Ag2 Pd1 Sn1 (P4/mmm); GGA-PBEsol (remark: doubtful: the cell and its end members may not have kept one structure); alloy formation enthalpy from the Pm-3m parent compounds Pd3Sn and Ag3Sn -0.828 meV/atom